Computed values

B1 C1 Cu1 Y1(100) slab (No. 129), film thickness 7.1 Å
functional: HISS
D(E) averaged from about 0.2 eV below to about 0.2 eV above E_F: 0.279 states/eV per atom

Ag1 La1 Ni1 Si2(100) slab (No. 129), film thickness 6.3 Å
functional: vdW-DF3-opt1
remark: doubtful
D(E) averaged from about 0.2 eV below to about 0.2 eV above E_F: 0.754 states/eV per atom

Ag1 Ba4 Ge1(001) slab (No. 15), film thickness 9.2 Å
functional: rev-vdW-DF2
D(E) averaged from about 0.2 eV below to about 0.2 eV above E_F: 1.033 states/eV per atom

Sn2 Ta1 Ti3(10-10) slab (No. 164), film thickness 4.0 Å
functional: DFT (PBEsol)
D(E) averaged from about 0.2 eV below to about 0.2 eV above E_F: 1.616 states/eV per atom

Ag4 Co1 Sc5(101) slab (No. 123), film thickness 9.6 Å
functional: BEEF-vdW
D(E) averaged from about 0.2 eV below to about 0.2 eV above E_F: 1.072 states/eV per atom
spin polarization ratio near the Fermi energy: 8.75 %
highest spin moment of any atom: 0.643 μB

Co1 Ir8(110) slab (No. 139), film thickness 11.4 Å
functional: DFT-LDA
D(E) averaged from about 0.2 eV below to about 0.2 eV above E_F: 1.173 states/eV per atom

K2 O4 Pt1 Rb1 (No. 119)
functional: DFT (r2SCAN)
D(E) averaged from about 0.2 eV below to about 0.2 eV above E_F: 1.472 states/eV per atom

Mo3Ag (Cmmm), (010) surface, 6.5 Å film
functional: hybrid DFT (HSE06)
D(E) averaged from about 0.2 eV below to about 0.2 eV above E_F: 0.682 states/eV per atom

LuZn2 (Imma), (110) surface, 7.3 Å film
functional: hybrid DFT (HSE06)
D(E) averaged from about 0.2 eV below to about 0.2 eV above E_F: 0.423 states/eV per atom

Ge6 Nb2 Ta1 (No. 21)
functional: r2SCAN+D3(BJ)
D(E) averaged from about 0.2 eV below to about 0.2 eV above E_F: 0.389 states/eV per atom

IrIn (C2/m), (100) surface, 6.5 Å film
functional: MS-PBEl
remark: doubtful: the cells may differ in a second way, such as a distortion that only some of them made, so their differences needn't come from the stated change
D(E) averaged from about 0.2 eV below to about 0.2 eV above E_F: 0.626 states/eV per atom

Co2 Ni1 Pt6(010) slab (No. 69), film thickness 16.8 Å
functional: r2SCAN+rVV10
D(E) averaged from about 0.2 eV below to about 0.2 eV above E_F: 0.785 states/eV per atom
spin polarization ratio near the Fermi energy: -54.18 %
highest spin moment of any atom: 2.276 μB

Co2 Y2 Zn1(100) slab (No. 71), film thickness 8.1 Å
functional: HISS
D(E) averaged from about 0.2 eV below to about 0.2 eV above E_F: 0.362 states/eV per atom

Co2AgAl (P3m1), (11-20) surface, 5.4 Å film
functional: r2SCAN+rVV10
D(E) averaged from about 0.2 eV below to about 0.2 eV above E_F: 0.610 states/eV per atom
spin polarization ratio near the Fermi energy: -45.74 %
highest spin moment of any atom: 2.159 μB

Fe1 N6 Ti5(010) slab (No. 12), film thickness 4.5 Å
functional: hybrid DFT (HSE06)
remark: not the ground state
D(E) averaged from about 0.2 eV below to about 0.2 eV above E_F: 0.255 states/eV per atom
spin polarization ratio near the Fermi energy: 33.13 %
highest spin moment of any atom: 3.349 μB

Fe6 Ni1 Pt5(001) slab (No. 71), film thickness 11.2 Å
functional: DFT (r2SCAN)
D(E) averaged from about 0.2 eV below to about 0.2 eV above E_F: 0.742 states/eV per atom
spin polarization ratio near the Fermi energy: -68.34 %
highest spin moment of any atom: 3.423 μB

Ir2 Mg1 Zn6, (11-20)-oriented slab, thickness ≈ 7 Å, indexed as {10-10} in the underlying hexagonal cell
functional: DFT (r2SCAN)
remark: doubtful
D(E) averaged from about 0.2 eV below to about 0.2 eV above E_F: 0.324 states/eV per atom

Cu6 Ni1 Pt1(010) slab (No. 12), film thickness 9.1 Å
functional: hybrid DFT (HSE06)
remark: doubtful
D(E) averaged from about 0.2 eV below to about 0.2 eV above E_F: 0.270 states/eV per atom

Hf2 Mo1 N2 Ti1 (No. 38)
functional: optB88-vdW
D(E) averaged from about 0.2 eV below to about 0.2 eV above E_F: 0.540 states/eV per atom

Ru3 Sc1 Ti2(101) slab (No. 123), film thickness 11.7 Å
functional: r2SCAN+SOC
D(E) averaged from about 0.2 eV below to about 0.2 eV above E_F: 0.416 states/eV per atom

Rh (Fm-3m), (001) surface, 17.0 Å film
functional: DFT (r2SCAN)
D(E) averaged from about 0.2 eV below to about 0.2 eV above E_F: 1.355 states/eV per atom

Ir1 Ni2 Zn3 Zr3(10-10) slab (No. 189), film thickness 6.1 Å
functional: DFT (PBEsol)
D(E) averaged from about 0.2 eV below to about 0.2 eV above E_F: 1.080 states/eV per atom

Ge1 In1 N2 Zr4(11-20) slab (No. 187), film thickness 8.1 Å
functional: HISS
D(E) averaged from about 0.2 eV below to about 0.2 eV above E_F: 0.374 states/eV per atom

In1 Pt4 (No. 74)
functional: rev-vdW-DF2
D(E) averaged from about 0.2 eV below to about 0.2 eV above E_F: 0.650 states/eV per atom